Computed values

Q: What does DFT (PBE) give for the tin niobium germanide SnNbGe2 (P-4m2)?
A: The incompressibility is 55 GPa.

Q: What does PBE+D3(BJ) give for Li3SI (R3)?
A: The incompressibility is 31 GPa.